DFT results

Q: What does r2SCAN give for an extra Cl atom in amorphous Ta4N5 (in one cell, at the most stable site, with nearby atoms Ta 2.48, Ta 2.54, Ta 2.59, Ta 2.64, Ta 2.67, N 2.76, N 2.81 Å away) (remark: a most stable site has a host atom moved to another place, and a lower one may have been missed; a learned potential made the glass)?
A: The Bader effective charge of Cl is -0.77 e, the est. partial vol. of Cl is 10.8 Å^3 and the displacement of the most displaced host atom (N) is 3.48 angstrom.

Q: What does HSE06 on r2SCAN geometries give for a Ga atom (bonded to 4 O; 3.25 Å from the defect) at interstitial H (charge -1; as a hydroxyl; nearest metals Ga at 2.3 Å, Ga at 2.4 Å, Ga at 2.4 Å, Zn at 2.7 Å and Ga at 3.1 Å) in non-crystalline Ga-Zn oxide of metal composition Ga:Zn = 5:1 (remark: such values missed their lab check; a learned potential made the glass; metals trap two of the electrons; includes a lasting rearrangement of the glass)?
A: The ⁷¹Ga C_Q is 22.3 MHz.

Q: What does r2SCAN+rVV10 give for an Au adatom on Ag(110)?
A: The nearest Ag neighbor distance in the transition-state geometry of the most favorable hop is 2.64 angstrom, the elevation above the unadsorbed surface's outermost atom at the activated state of the easiest hop is 1.13 angstrom, the Bader charge at the saddle point of the lowest-barrier hop is -0.36 e and the unsigned Hirshfeld spin moment of the adatom in the transition state for the easiest hop is 0.00 Bohr magnetons.

Q: What does r2SCAN give for an O atom (bonded to 1 In and 2 Ga; 2.92 Å from the defect) at an O vacancy holding two H (charge 0; as two H on metals; the missing O was bonded to 1 In and 2 Ga; nearest metals Ga at 2.1 Å, In at 2.1 Å, Ga at 2.4 Å, Ga at 3.2 Å and In at 3.7 Å) in amorphous In-Ga-Zn oxide (In:Ga:Zn = 3:2:1) (remark: not checked against measurements; a learned potential made the glass; with the core hole its sign may differ)?
A: The initial-state O 1s binding energy relative to the average for oxygen in the defect-free film is -0.43 eV and the initial-state O 1s core-level binding energy shift relative to the same atom in the defect-free structure is 0.10 eV.

Task: estimate the rev-vdW-DF2 result for C<sub>2</sub>H<sub>2</sub> on the (100) surface of rhodium.
Answer: shortest C–Rh bond length between adsorbate and surface 2.06 angstrom, length of the C–H bond in the adsorbed state 1.10 angstrom and C–C bond distance in the adsorbate 1.41 angstrom

Q: What does RPBE//rev-vdW-DF2 give for cleavage of fluorine from surface-bound SiF<sub>3</sub>N(CH<sub>3</sub>)<sub>2</sub>, with SiF<sub>2</sub>N(CH<sub>3</sub>)<sub>2</sub> and F both staying adsorbed, on Mo<sub>5</sub>Si<sub>3</sub>(110) terminated by silicon (remark: not checked against measurements)?
A: The energy change of the surface reaction, each species adsorbed on its own is -0.04 eV.

Q: What does optB88-vdW//rev-vdW-DF2 give for the reaction CH3CH(CH3)OH* → CH3CH(CH3)O* + H* on Ru(0001) precovered with 1.3 dmpd per nm² (1.59 nm² cell, dmpd: 2,4-dimethylpentadienyl) (remark: the same calculation in rev-vdW-DF2 missed its lab check on clean surfaces' barriers)?
A: The activation energy from the adsorbed reactant is 0.64 eV.

Q: What does PBEsol + Landauer transport give for B at the (221)[1-10] Σ9 STGB of bcc W (substituting for W, 1.11 solute atoms per nm²) (remark: the same calculation in r2SCAN missed its lab check on pure metals' clean boundaries; may not be converged)?
A: The RA_doped − RA_clean is 0.12 fΩ m², the Sharvin-corrected specific resistance is 1.80 fΩ m², the mean electron reflection probability is 62.3 % and the area-normalized Landauer conductance is 0.3460 ×10¹⁵ S/m².

Q: What does HSE06 give for the vacancy-sodium pair (V<sub>Cu</sub>–Na<sub>Cu</sub>) in cuprite Cu<sub>2</sub>O (in its lowest form at each charge) (remark: not checked against measurements)?
A: The lowest diagonal component of the elastic dipole tensor in its principal axes, for charge state -1 and a Fermi level at the valence band edge (positive if it swells the crystal) is -6.7 eV, the intermediate principal component of the defect elastic dipole in charge state -1, Fermi energy at the valence-band maximum, positive for a defect that expands the host is -2.7 eV and the highest principal component of the elastic dipole tensor, P<sub>max</sub> (charge state -1, Fermi level at the valence band maximum, positive for expansion of the host) is -2.3 eV.

Q: What does PBE0-D3(BJ)//ωB97X-D3(BJ) give for the gas-phase oxidative addition Cu(hfac) + NH3 → CuH(hfac)(NH2) (hfac: hexafluoroacetylacetonate) (remark: the same calculation in ωB97M-V missed its lab check on transition metals' reaction enthalpies; a species has a lower, rearranged form; a species is a high-lying triplet, not what would really form)?
A: The enthalpy of reaction at 298 K is 195.3 kJ/mol.

Task: estimate the r2SCAN+rVV10 result for an N atom (in CH6AlN2; bonded to H, N and Al; accepting 2 H bonds from N, donating an H bond to N) of the adsorbed product of the step N-AlMe2* + N2H4 → N-AlMe(NHNH2)* + CH4 (earlier: AlMe3 monomer binds at N-H and loses Me as CH4) on AlN(10-10), with one NH2 on each top Al and one H on each top N (coverage 1.08 per nm²) (remark: the product may have lower forms).
Answer: N-H bond distance 1.02 angstrom, d(N–N) 1.45 angstrom, N-Al bond distance 1.85 angstrom, shortest H-bond length H···A (accepted from N) 2.05 angstrom, H···N hydrogen-bond length (as donor) 2.25 angstrom and height relative to the topmost heavy atom of the surface before adsorption 0.9 angstrom

Task: estimate the r2SCAN ΔSCF on r2SCAN+rVV10 geometries result for a Sn atom (in C2H7O3Sn; bonded to 3 O, and to 2 O of the surface) of the adsorbed product of the step O-Sn(OMe)3* + H2O → O-Sn(OH)(OMe)2* + MeOH (earlier: Sn(OMe)4 monomer binds at O-H and loses OMe as MeOH) on OH-terminated amorphous InGaZnO<sub>4</sub> (6.9 OH nm⁻²) (coverage 0.86 per nm²) (remark: not checked against measurements; one small patch, and a learned potential made the glass; the surface is metastable, as it has a lower form; the product may have lower forms).
Answer: core-level Sn 3d5/2 binding-energy shift (relative to Sn bonded to 4 O in gaseous Sn(OMe)4) -1.07 eV, initial-state part of the Sn 3d5/2 shift (relative to Sn bonded to 4 O in gaseous Sn(OMe)4) -0.01 eV and final-state (screening) part of the Sn 3d5/2 shift (relative to Sn bonded to 4 O in gaseous Sn(OMe)4) -1.06 eV

Q: What does r2SCAN+rVV10 give for the etch step (*O)3SiF + HCl(g) → (*O)2SiClF + *OH (HCl breaking the Si-O back bond) on α-quartz SiO<sub>2</sub>(10-10) with a vicinal silanol density of 7.6 nm⁻² (1.31 nm² cell)?
A: The HOMO level of the slab before the etch step (E<sub>vac</sub> = 0) is -8.35 eV, the slab conduction band minimum (CBM) including surface states, relative to vacuum, before reaction is -2.05 eV and the outward dipole moment of the cell at the TS relative to the unreacted surface is -0.33 e Å.

Task: estimate the ωB97M-V//ωB97X-D3(BJ) result for the addition reaction WOF<sub>4</sub> + N<sub>2</sub>H<sub>4</sub> → W(NH<sub>2</sub>NH)(OH)F<sub>4</sub> in the gas phase (remark: not checked against measurements).
Answer: enthalpy of reaction at 298 K -33.9 kJ/mol, free enthalpy of reaction Δ<sub>r</sub>G at 100 °C and 1 bar 29.3 kJ/mol, free enthalpy of reaction Δ<sub>r</sub>G at 200 °C and 1 bar 46.0 kJ/mol, free enthalpy of reaction Δ<sub>r</sub>G at 300 °C and 1 bar 62.3 kJ/mol and free enthalpy of reaction Δ<sub>r</sub>G at 400 °C and 1 bar 78.3 kJ/mol

Q: What does r2SCAN with semicore states give for an O atom (bonded to 3 In and 1 Ga at 1.89 to 2.37 Å) in non-crystalline In-Ga oxide of metal composition In:Ga = 3:1 (defect-free, quenched sample 7) (remark: such values missed their lab check; a learned potential made the glass)?
A: The electric quadrupole coupling constant C_Q of the O-17 nucleus is 4.07 MHz.

Task: estimate the HSE06 on r2SCAN geometries result for a recoil event initiated on the antimony sublattice of Al1 Sb1 (space group F-43m, #216) (bonded to 4 Al, 144-atom cell at 0 K, kicked along [-0.2 -1 -0.57], 29° from pointing at a bonded neighbour, on a line that passes 1.3 Å from the Al atom 2.3 Å ahead, one trajectory after a recoil of 17.2 eV) (remark: not checked against measurements).
Answer: stored energy of the relaxed damage 4.93 eV

Task: estimate the rev-vdW-DF2 result for an ordered monolayer of the thiol C18H38S (R-SH → RS* + ½ H2, R = octadecyl) on bare ZrN(100) (3.82 molecules per nm², 2 per cell) (remark: this kind of calculation missed its lab check; such changes were mostly too negative).
Answer: ΔΦ 0.93 eV

Q: What does PBEsol on HSE06 geometries give for gold substituting for gallium (Au<sub>Ga</sub>) in monoclinic Ga<sub>2</sub>O<sub>3</sub> (charge +1, spin 1/2, on the Ga site with 6 O at a mean 2.00 Å, about C1 symmetry)?
A: The N↑ − N↓ summed over all Au atoms is 0.37 electrons, the N↑ − N↓ summed over all Ga atoms is 0.01 electrons and the N↑ − N↓ summed over all O atoms is 0.62 electrons.

Q: What does ωB97M-V/C-PCM//B3LYP-D4 give for Zr–N bond scission by HCl(aq) in the Zr(OH)<sub>3</sub>-NHZr(OH)<sub>3</sub> cluster model of an oxidized Zr nitride surface (3 further explicit waters, etchant at 1 mol/L, its parts already together, a path on which the metal first binds the new group) (remark: this method missed its lab check; includes the metal's uptake of water; the metal may hold too few waters; forms with a further bridge, which can be much lower, were left out)?
A: The G(TS2) − G(separated reactants) for the Zr–N bond-breaking step at 25 °C is -200.4 kJ/mol.

Q: What does r2SCAN molecular dynamics give for the recoil ejection of Al from the surface of fluorinated α-Al2O3(0001), with 15.3 bridging F per nm² (kick along the outward normal to the Al atom, which has 6 Al-O bonds to the surface and lies 2.89 Å below the highest atom, 1.37 nm² cell at 0 K, one trajectory after a recoil of 16.96 eV, the departing fragment being the kicked atoms with any ligands that hung on them, less any that have broken away)?
A: The kinetic energy associated with the fragment's normal velocity at 50.58 fs is 1.00 eV, the kinetic energy associated with the fragment's normal velocity at 80.56 fs is 0.28 eV, the kinetic energy associated with the fragment's normal velocity at 107.56 fs is 0.81 eV, the kinetic energy associated with the fragment's normal velocity at 128.56 fs is 1.12 eV and the kinetic energy associated with the fragment's normal velocity at 143.55 fs is 1.05 eV.

Task: estimate the r2SCAN ΔSCF result for Be on C's site next to Si on C's site in C (space group Fd-3m) (charge 0, atom: Si with 6 C at 1.80 to 2.27 Å and 1 Be at 1.95 Å, part of the defect) (remark: such values missed their lab check; one k-point can split like atoms by about 0.3 eV; the frozen core may make Si's shifts 10 to 20% too large).
Answer: ΔE<sub>B</sub>(Si 2p) relative to Si_C (q = 0) 0.91 eV, Si 2p initial-state CLS vs. Si_C (q = 0) 1.23 eV and final-state screening term in ΔE<sub>B</sub>(Si 2p) relative to Si_C(q = 0) -0.32 eV

Task: estimate the r2SCAN+rVV10 result for Be/Ge co-doped rocksalt GaN with 16.7% Be and 16.7% Ge on the cation sites (stress-free, one quasi-random Ga32Be8Ge8N48 cell) (remark: not checked against measurements).
Answer: cell length a 4.190 angstrom

Task: estimate the r2SCAN+rVV10 result for a shorted capacitor of polar (Pca21) Hf0.5Zr0.5O2 (001) on Ti-ended TiN(111) and under Al(111) (8 cation planes thick, ordered alloy, rock-salt TiN and fcc Al strained to fit the film, abrupt single-domain model, polarization counted from cubic fluorite, polarized toward the top interface, at the interface that the polarization points away from) (remark: not checked against measurements; the top electrode is strained by up to 6.9%; an electrode reconstructed).
Answer: density of atomic contacts across the interface between film-side O and electrode-side Ti 22.7 per nm², shortest O(film)–Ti(electrode) distance 2.07 angstrom, average contact length d<sub>avg</sub> from oxygen in the film to titanium in the electrode 2.15 angstrom, density of atomic contacts across the interface between film-side Zr and electrode-side Ti 12.6 per nm², shortest Zr(film)–Ti(electrode) distance 2.94 angstrom and average contact length d<sub>avg</sub> from zirconium in the film to titanium in the electrode 3.43 angstrom

Task: estimate the LC-ωPBE-D3(BJ)/SMD//B3LYP-D4 result for F⁻-containing aqueous H<sub>2</sub>O<sub>2</sub> oxidation of Si(OH)F<sub>2</sub>-CH<sub>2</sub>SiH<sub>3</sub> at its Si-C bond (cluster model of SiC or SiCO) (3 further explicit waters, etchant at 1 mol/L, its parts already together, multistep oxidation) (remark: this method missed its lab check).
Answer: relative Gibbs energy of the pre-reactive complex (25 °C, separated reactants as zero) 11.4 kJ/mol, ΔG<sub>TS1</sub> relative to the sum of the isolated reactants (Si–F bond making, T = 25 °C) 28.7 kJ/mol, ΔG(INT1, adduct) at 25 °C relative to separated reactants 2.6 kJ/mol, ΔG‡ of TS2 measured from the separated reactants at 25 °C (Si–O formation with 3 H transfers) 69.3 kJ/mol, ΔG(separated reactants → adduct Int2) at 25 °C 43.5 kJ/mol and Gibbs energy of the third transition state relative to the separated reactants (C-O forms, Si-C breaks, O-O breaks and H transfer, 25 °C) 147.3 kJ/mol